Pca2_1 Hf0.5Zr0.5O2 (001) slab in vacuum (8 cation layers), polar along c, Hf and Zr ordered in alternate layers, positive face with 2 adsorbed H2O minus 1 H⁺, negative face with 2 adsorbed H2O plus 1 H⁺, all per 26 Å² / r2SCAN+rVV10 (remark: the same calculation in HSE06 missed its lab check; sensitive to the arrangement of H; the k-mesh can miss a band edge) / bulk-referenced IP on the positive side of the polarization: 6.10 eV / bulk-based ionization potential (IP) of the negative polar face: 5.39 eV
Pca2_1 ZrO2 (001) slab in vacuum (2 cation layers), polar axis along c, 2 H2O adsorbed on each surface and 1 H⁺ transferred from the positive to the negative surface per 27 Å² cell / r2SCAN+rVV10 (remark: the same calculation in HSE06 missed its lab check; sensitive to the arrangement of H; the k-mesh can miss a band edge) / bulk-referenced IP on the positive side of the polarization: 6.23 eV / bulk-based ionization potential (IP) of the negative polar face: 5.86 eV
a free-standing (-111) film of 5 cation layers cut from monoclinic (P21/c) HfO2, with 3 HCl taken up on each face per 44 Å² cell / r2SCAN+rVV10 (remark: not checked against measurements; sensitive to the arrangement of H; the k-mesh can miss a band edge) / E_vac − E_VBM averaged over both surfaces: 8.08 eV / mean electron affinity of the two faces: 4.13 eV / calculated bandgap energy (counting any surface states): 3.95 eV